Formula & Space group & Case & Method & Remark & Result \\
\hline
RuSi2 & Fm-3m & on the lattice of CoSi2 & PET-OMat-S (machine-learned potential) & - & bulk elastic modulus 359 GPa \\
GeSi$_{3}$ & No. 160 & - & MACE-MPA-0 (machine-learned potential) & - & volume 21.1 Å3/atom \\
Al$_{3}$As$_{2}$Sb & No. 119 & - & AM05 & without LO-TO splitting & highest optical phonon frequency at Γ 364 cm⁻¹ \\
Ge$_{2}$Ga$_{2}$Te$_{5}$ & No. 164 & - & rev-vdW-DF2 & - & ρ$_{calc}$ 6.278 g/cm³; mean NN distance 2.843 Å; unit-cell parameter a 4.131 Å; c-axis length 16.52 Å; avg. 1NN shell distance (Te site) 2.929 Å \\